First-principles data

## MoP in P-6m2, vacancy-assisted yttrium migration, replacing molybdenum, with a molybdenum-site vacancy as its partner
r2SCAN results
remark: not checked against measurements; a structure wasn't relaxed in its final electronic state; activation energies built on it missed their lab check
migration barrier within the (001) plane: 4.05 eV
upper bound on the barrier to 3D long-range migration, Em: 5.44 eV
highest saddle-point energy for solute jumps, relative to the most stable solute–vacancy pair: 1.91 eV

## reaction HfHCp(NH)Cl* → HfH(NH)Cl* + (Cp)* on Hf/N-terminated HfN(100)
optB88-vdW//rev-vdW-DF2 results
remark: the same calculation in rev-vdW-DF2 missed its lab check; a much lower path may exist
forward activation barrier from the adsorbed reactant: 1.53 eV

## CuAu-I ordered GaInAs2 in P-4m2, hydrogen–beryllium complex (H_i–Be_Ga), In and Ga in alternate (001) planes (the real alloy is mostly random), charge 0, Cs symmetry, local vibrational mode: the highest of 6, mainly a stretch of As-H
r2SCAN results
remark: the cell may be too small
harmonic wavenumber ν̃: 2037 1/cm
harmonic wavenumber for a supercell of 64 lattice sites with single-k-point sampling: 2037 1/cm
harmonic vibrational frequency of the deuterated defect (H → D): 1450 1/cm

## Pd2Al3 in P-3m1, free-standing 0.49 nm diameter [2-1-10] nanowire, 5 atoms per repeat, as Al3Pd2
RPBE on rescaled r2SCAN geometries results
remark: partly reconstructed from the ideal cut
Fermi-level DOS per atom: 0.374 states/(eV atom)